Within PBEsol, Cu2PtMn in P4/mmm is found to have a bulk modulus of 181 GPa.
Al3Cu3Co2 in Pmmm was studied in PET-OMat-S (machine-learned potential), where its bulk modulus equals 140 GPa.
Ti2Co3NiSi4 in C222 was studied in r2SCAN, where its bulk modulus equals 192 GPa.
CoLiNa2H6 in P-3m1 was studied in PBEsol, where its bulk modulus equals 21 GPa.